Computed values

- Al(N(CH$_{3}$)$_{2}$)3Cl on Al-terminated Ni$_{2}$Al$_{3}$(10-11): rev-vdW-DF2 d$_{min}$(Al_ads-Al_surf) 3.15 Å, minimum adsorbate–surface N–Al distance 2.08 Å, maximum Al-N bond length within the adsorbate 1.97 Å, maximum C-N bond length within the adsorbate 1.50 Å, Al–Cl bond length in the adsorbate 2.17 Å